r²SCAN+rVV10 predicts that the perovskite polymorph of SrTiO3 (pseudomorphic (001) layer on SrVO3, I4cm symmetry) (remark: not checked against measurements) has a share of O in the valence band edge of 0.97 and a share of Ti in the conduction band edge of 0.95.
r²SCAN+rVV10 gives perovskite SrTiO3 with 1 La for Sr and 1 Sc for Ti in 8 formula units (one quasi-random cell, stress-free, space group R3) (remark: not checked against measurements) a share of O in the valence band edge of 0.96, a share of Ti in the conduction band edge of 0.92 and a share of O in the conduction band edge of 0.05.
r²SCAN+rVV10 gives rutile-type TiO2 with 1 Hf substituted for Ti per 8 formula units ((110) film coherently strained to SnO2, space group Cm) (remark: not checked against measurements; functionals give different space groups; for one orientation of the dopants) a share of O in the valence band edge of 1, a share of Ti in the conduction band edge of 0.92 and a share of O in the conduction band edge of 0.06.
r²SCAN+rVV10 gives the rutile modification of TiO2 (epitaxial (001) film with 50% of the strain needed to match RuO2, P42/mnm symmetry) (remark: not checked against measurements) a share of O in the valence band edge of 0.98 and a share of Ti in the conduction band edge of 0.97.
r²SCAN+rVV10 gives rutile TiO2 with 6 Ge for Ti in 8 formula units (one quasi-random cell, stress-free, space group Imm2) (remark: not checked against measurements) a share of O in the valence band edge of 1, a share of Ti in the conduction band edge of 0.82, a share of Ge in the conduction band edge of 0.10 and a share of O in the conduction band edge of 0.08.
r²SCAN+rVV10 gives the perovskite polymorph of SrHfO3 (orthorhombic Pnma, zero stress) (remark: not checked against measurements) a share of O in the valence band edge of 0.93, a share of Hf in the conduction band edge of 0.83, a share of Sr in the conduction band edge of 0.11 and a share of O in the conduction band edge of 0.06.
r²SCAN+rVV10 gives rutile-type TiO2 with 1 Ge substituted for Ti per 8 formula units (fully strained epitaxial (101) film on SnO2, P1 phase) (remark: not checked against measurements) a share of O in the valence band edge of 0.96, a share of Ti in the conduction band edge of 0.89 and a share of O in the conduction band edge of 0.08.
r²SCAN+rVV10 predicts that an anatase cell of 8 TiO2 units in which aluminum replaces 2 of the titanium atoms and 1 oxygen atom is missing (single quasirandom supercell with P-1 symmetry at zero stress) (remark: not checked against measurements; the anatase cell is partly reconstructed) has a share of O in the valence band edge of 0.95 and a share of Ti in the conduction band edge of 0.97.
r²SCAN+rVV10 predicts that a rutile-based superlattice of TiO2 and HfO2 layered parallel to the (110) plane (2 cation layers alternating with 1, no applied stress, P-1 space group) (remark: not checked against measurements; the rutile cell can't hold a distortion that may lower it) has a share of O in the valence band edge of 0.99, a share of Ti in the conduction band edge of 0.92 and a share of O in the conduction band edge of 0.05.
r²SCAN+rVV10 predicts that the perovskite polymorph of CdHfO3 (R3c structure at its equilibrium lattice parameters) (remark: not checked against measurements) has a share of O in the valence band edge of 0.88, a share of Cd in the valence band edge of 0.11, a share of Cd in the conduction band edge of 0.43, a share of O in the conduction band edge of 0.33 and a share of Hf in the conduction band edge of 0.24.
r²SCAN+rVV10 gives a rutile-based superlattice of TiO2 and SnO2 layered parallel to the (101) plane (alternating 1 and 1 cation planes, zero stress, space group Pc) (remark: not checked against measurements) a share of O in the valence band edge of 0.99, a share of Ti in the conduction band edge of 0.85, a share of Sn in the conduction band edge of 0.10 and a share of O in the conduction band edge of 0.05.
r²SCAN+rVV10 predicts that a rock-salt MgO supercell with 1 of its 16 Mg atoms replaced by Be (epitaxial (111) film, 0% in-plane biaxial strain, R3m symmetry) (remark: not checked against measurements) has a share of O in the valence band edge of 0.98, a share of O in the conduction band edge of 0.50, a share of Mg in the conduction band edge of 0.43 and a share of Be in the conduction band edge of 0.07.
r²SCAN+rVV10 gives a rock-salt MgO supercell with 4 of its 16 Mg atoms replaced by Be (one special quasirandom structure, (111) epitaxial film, biaxial misfit strain 0%, P1) (remark: not checked against measurements; for one orientation of the dopants) a share of O in the valence band edge of 0.97, a share of O in the conduction band edge of 0.51, a share of Mg in the conduction band edge of 0.33 and a share of Be in the conduction band edge of 0.16.
r²SCAN+rVV10 predicts that perovskite CaTiO3 ((001) film clamped to the lattice of SrVO3, space group P21/m) (remark: not checked against measurements) has a share of O in the valence band edge of 0.96 and a share of Ti in the conduction band edge of 0.95.
r²SCAN+rVV10 gives perovskite BaTiO3 with 2 Ga substituting for Ti and 1 O vacancy per 8 formula units (energetically most favorable arrangement found, stress-free cell (P4mm)) (remark: not checked against measurements) a share of O in the valence band edge of 0.99, a share of Ti in the conduction band edge of 0.87 and a share of O in the conduction band edge of 0.12.
r²SCAN+rVV10 gives TiO2 (anatase, 16 f.u.) with Ta on 1 of the Ti sites and N on 1 of the O sites (lowest in energy of the configurations tested, no applied stress, space group Pm) (remark: not checked against measurements) a share of O in the valence band edge of 0.56, a share of N in the valence band edge of 0.34, a share of Ti in the valence band edge of 0.07 and a share of Ti in the conduction band edge of 0.96.
r²SCAN+rVV10 predicts that perovskite PrScO3 (stress-free, space group Pnma) (remark: not checked against measurements; 4f levels left out) has a share of O in the valence band edge of 0.95, a share of Sc in the conduction band edge of 0.77, a share of Pr in the conduction band edge of 0.13 and a share of O in the conduction band edge of 0.10.
r²SCAN+rVV10 predicts that the Sr5Ti4O13 member of the Ruddlesden-Popper homologous series ((001) film at -1% biaxial strain, space group Ccce) (remark: not checked against measurements) has a share of O in the valence band edge of 0.97 and a share of Ti in the conduction band edge of 0.95.
r²SCAN+rVV10 gives the perovskite polymorph of KTaO3 (epitaxial (001) film, -3% in-plane biaxial strain, P4mm symmetry) (remark: not checked against measurements; functionals give different space groups) a share of O in the valence band edge of 1 and a share of Ta in the conduction band edge of 0.94.
r²SCAN+rVV10 gives rutile TiO2 with 1 Ba for Ti and 2 F for O in 16 formula units (lowest arrangement found, stress-free, space group P1) (remark: not checked against measurements; the rutile cell is partly reconstructed; the rutile cell can't hold a distortion that may lower it) a share of O in the valence band edge of 0.97 and a share of Ti in the conduction band edge of 0.96.
r²SCAN+rVV10 predicts that the Sr5Ti4O13 member of the Ruddlesden-Popper homologous series ((001) film clamped to the lattice of SrVO3, space group Ccce) (remark: not checked against measurements) has a share of O in the valence band edge of 0.96 and a share of Ti in the conduction band edge of 0.95.
r²SCAN+rVV10 gives a (111) superlattice of rock-salt SrO and BaO (2 and 1 cation planes in turn, stress-free, space group P-3m1) (remark: not checked against measurements) a share of O in the valence band edge of 0.91, a share of Sr in the valence band edge of 0.05, a share of Sr in the conduction band edge of 0.55, a share of Ba in the conduction band edge of 0.39 and a share of O in the conduction band edge of 0.06.
r²SCAN+rVV10 gives SrTiO3 (perovskite, 4 f.u. cell, 1 Ba in place of Sr) (Pm phase, (110) thin film with +2% in-plane biaxial strain) (remark: not checked against measurements; for one orientation of the dopants) a share of O in the valence band edge of 0.99, a share of Ti in the conduction band edge of 0.91 and a share of O in the conduction band edge of 0.07.
r²SCAN+rVV10 gives TiO2 (anatase, 8 f.u.) with W on 1 of the Ti sites and N on 2 of the O sites (stress-free Cm structure, most stable atomic arrangement found) (remark: not checked against measurements) a share of O in the valence band edge of 0.41, a share of N in the valence band edge of 0.40, a share of W in the valence band edge of 0.14 and a share of Ti in the conduction band edge of 0.93.